At the GGA-PBEsol level, Hf5CP2N2 (Cm) shows a D(E) averaged from about 0.4 eV below to about 0.4 eV above EF of 0.319 states/eV per atom.

According to r²SCAN, a neutral missing Nb atom (site 5 of 5) in Nb7MoN8 (Pmm2) (32 atoms/cell) has a D(E) averaged from about 0.4 eV below to about 0.4 eV above EF of 0.276 states/eV per atom.

At the r²SCAN level, a neutral Si vacancy (next to 3 Hf and 3 Ti) in HfNb2TiSi4 (R3m) (32-atom cell) shows a D(E) averaged from about 0.4 eV below to about 0.4 eV above EF of 0.561 states/eV per atom.

According to AM05, a neutral Ge vacancy (site 2 of 3) in Si2CGe (P3m1) (36-atom cell) has a D(E) averaged from about 0.4 eV below to about 0.4 eV above EF of 0.213 states/eV per atom.